Computed values

Within PBEsol, the La_Sr defect in SrY3Zn4 (P4/mmm) (1 in every 4 substituted) is found to have a substitutional energy of -0.4 eV.
Within PBEsol, Sn substituting for Mg in wolframite-type MgMoO4 (P2/c) (1 in 4) is found to have a substitutional energy of 3.8 eV.